Computed values

Within r2SCAN meta-GGA, a Ga atom (bonded to 4 O; to 5 O without the defect; 2.58 Å from the defect) at an O vacancy (charge 0; the missing O was bonded to 1 In and 2 Ga; nearest metals Ga at 1.2 Å, In at 2.2 Å, Ga at 2.6 Å, Ga at 2.8 Å and Ga at 3.5 Å) in amorphous InGaO_x (In/Ga = 1/2) (remark: such values missed their lab check; a learned potential made the glass) is found to have a ⁷¹Ga quadrupole coupling constant (C_Q) of 29.0 MHz and a quadrupole asymmetry parameter η of 0.30. Within r2SCAN meta-GGA, a Ga atom (bonded to 4 O; 3.73 Å from the defect) at an O vacancy (charge +2; the missing O was bonded to 2 Ga and 1 Zn; nearest metals Ga at 1.8 Å, Zn at 2.3 Å, Ga at 2.4 Å, Ga at 3.1 Å and Ga at 3.1 Å) in amorphous GaZnO_x (Ga/Zn = 2/1) (remark: such values missed their lab check; a learned potential made the glass) is found to have a ⁷¹Ga quadrupole coupling constant (C_Q) of -16.2 MHz and a quadrupole asymmetry parameter η of 0.29. Within r2SCAN meta-GGA, a Ga atom (with a share of the trapped electrons; neighbours O at 1.82, 1.86 and 2.05 Å; nearest metal In at 2.57 Å; 2.34 Å from the defect) at interstitial H (charge -1; as a hydroxyl; nearest metals Ga at 2.3 Å, Zn at 2.4 Å, Zn at 2.7 Å, In at 2.8 Å and Ga at 2.8 Å) in amorphous In-Ga-Zn-O (In:Ga:Zn = 1:3:2) (remark: such values missed their lab check; a learned potential made the glass; metals trap two of the electrons, and in HSE06 such forms are almost never as stable as charge +1; includes a lasting rearrangement of the glass) is found to have a ⁷¹Ga quadrupole coupling constant (C_Q) of 33.4 MHz and a quadrupole asymmetry parameter η of 0.47. A Ga atom (bonded to 6 O; 3.31 Å from the defect) at interstitial H (charge -1; as H on metal; nearest metals Ga at 1.5 Å, Ga at 2.4 Å, Ga at 2.8 Å, Ga at 3.1 Å and Ga at 3.3 Å) in amorphous In-Ga-Zn-O (In:Ga:Zn = 2:3:1) was studied in r2SCAN meta-GGA (remark: such values missed their lab check; a learned potential made the glass; usually not the lowest form at this charge; includes a lasting rearrangement of the glass), where its ⁷¹Ga quadrupole coupling constant (C_Q) equals -13.0 MHz and its quadrupole asymmetry parameter η equals 0.26. Within HSE06 on r²SCAN geometries, a Ga atom (bonded to 5 O at 1.86 to 2.13 Å) (the lower in coupling of 2 such) in amorphous GaZnO_x (Ga/Zn = 5/1) (defect-free, quenched sample 8) (remark: such values missed their lab check; a learned potential made the glass) is found to have a ⁷¹Ga quadrupole coupling constant (C_Q) of -17.1 MHz. A Ga atom (bonded to 4 O; 3.59 Å from the defect) at an O vacancy holding two H (charge +2; as one H on metal and a hydroxyl; the missing O was bonded to 3 Ga; nearest metals Ga at 1.7 Å, Ga at 2.1 Å, Ga at 2.9 Å, Ga at 3.3 Å and Ga at 3.4 Å) in glassy Ga2O3 was studied in HSE06 on r²SCAN geometries (remark: such values missed their lab check; a learned potential made the glass), where its ⁷¹Ga quadrupole coupling constant (C_Q) equals -12.5 MHz. Within LAK on r²SCAN geometries, a Ga atom (bonded to 4 O; to 5 O without the defect; 2.19 Å from the defect) at an O vacancy holding two H (charge +2; as one H on metal and a hydroxyl; the missing O was bonded to 2 Ga and 1 Zn; nearest metals Ga at 1.9 Å, Ga at 2.2 Å, Zn at 2.6 Å, Ga at 3.0 Å and Ga at 3.6 Å) in amorphous In-Ga-Zn-O (In:Ga:Zn = 1:4:1) (remark: such values missed their lab check; a learned potential made the glass) is found to have a ⁷¹Ga quadrupole coupling constant (C_Q) of -32.9 MHz. Within HSE06 on r²SCAN geometries, a Ga atom (neighbours O at 1.87, 1.87 and 1.91 Å; H at 1.62 Å; nearest metal Ga at 2.98 Å; 1.62 Å from the defect) at an O vacancy holding one H (charge -1; as H on metal; the missing O was bonded to 3 Ga; nearest metals Ga at 1.8 Å, Ga at 1.8 Å, Ga at 2.6 Å, Ga at 3.4 Å and Ga at 3.5 Å) in amorphous InGaO_x (In/Ga = 1/5) (remark: such values missed their lab check; a learned potential made the glass; metals trap two of the electrons, and in HSE06 such forms are almost never as stable as charge +1; includes a lasting rearrangement of the glass) is found to have a ⁷¹Ga quadrupole coupling constant (C_Q) of 9.5 MHz and a quadrupole asymmetry parameter η of 0.80. Within LAK on r²SCAN geometries, a Ga atom (bonded to 4 O and 1 H; to 4 O without the defect; 1.97 Å from the defect) at interstitial H (charge -1; as H on metal; nearest metals In at 1.8 Å, Ga at 2.0 Å, Zn at 2.0 Å, Ga at 2.8 Å and Ga at 3.1 Å) in amorphous In-Ga-Zn-O (In:Ga:Zn = 3:2:1) (remark: such values missed their lab check; a learned potential made the glass; usually not the lowest form at this charge) is found to have a ⁷¹Ga quadrupole coupling constant (C_Q) of 14.6 MHz. A Ga atom (bonded to 4 O; 3.34 Å from the defect) at an O vacancy (charge 0; the missing O was bonded to 2 Ga and 1 Zn; nearest metals Zn at 1.5 Å, Ga at 1.6 Å, Ga at 2.5 Å, Zn at 3.0 Å and Ga at 3.3 Å) in amorphous GaZnO_x (Ga/Zn = 1/1) was studied in LAK on r²SCAN geometries (remark: such values missed their lab check; a learned potential made the glass), where its ⁷¹Ga quadrupole coupling constant (C_Q) equals -10.7 MHz.